- orthorhombic CaVO₃ (space group No. 62): OFR2 volume 10.5 Å³ per atom
- CuTi (space group No. 221), keeping the CuZr lattice: MACE-MPA-0 (machine-learned potential) (remark: without LO-TO splitting) highest zone-center phonon 103 cm⁻¹
- rhombohedral indium(II) selenide: r2SCAN+D3(BJ) volume 29.6 Å³ per atom
- NiAs-type chromium monosulfide, keeping the NbS lattice: PET-OMat-S (machine-learned potential) bulk modulus 10 GPa